{"formula": "CuAlOSe", "sg": "P2_1/c", "case": "neutral missing copper atom", "xc": "r²SCAN", "change of the net moment by a vacancy [μB]": 0.00}
{"formula": "CrCoPt2", "sg": "P4/mmm", "case": "neutral Co vacancy", "xc": "r²SCAN", "change of the net moment by a vacancy [μB]": 1.64}
{"formula": "CuGaSnSe4", "sg": "I-4", "case": "neutral missing selenium atom", "xc": "r²SCAN", "change of the net moment by a vacancy [μB]": 0.00}
{"formula": "Hf6CN5", "sg": "C2/m", "case": "neutral missing nitrogen atom", "xc": "r²SCAN", "change of the net moment by a vacancy [μB]": 0.00}